Computed values

| formula | space group | theory | remark | Ca₂MoWO₈–Ca₂WSeO₈ mixing energy (P2/c endmembers as reference) [meV/atom] |
|---|---|---|---|---|
| W₂MoCa₄SeO₁₆ | #3 | AM05 | doubtful: it includes the strain energy of another functional's geometry | -1.045 |